Simulation summary

| crystal | symmetry | functional | net magnetisation without the 4f contribution [μB per formula unit] | μ₀M (excl. 4f moments) [T] |
|---|---|---|---|---|
| CuDy2B8O16 | P21/c, no. 14 | r2SCAN | 1 | 0.044 |